Calculated properties

NSi3 (P6322, No. 182) / r²SCAN+SOC / V/N: 12 Å3/atom
MgPRb (P4/nmm, No. 129) / DFT (r2SCAN) / V/N: 27 Å3/atom
Ag2Zn (I4/mmm, No. 139), +1.2% isotropic strain within the (100) plane / DFT-PBEsol / V/N: 16 Å3/atom
As5Ga5InSb (P3m1, No. 156) / DFT (r2SCAN) / V/N: 25 Å3/atom